Computed values

According to r²SCAN+D3(BJ), CuNi2S2Te4 (Cm) (remark: doubtful: the cell and its end members may not have kept one structure) has a ΔH_mix relative to Ni2CuTe6 (C2/m) and Ni2CuS6 (C2/m) of 29.69 meV atom⁻¹.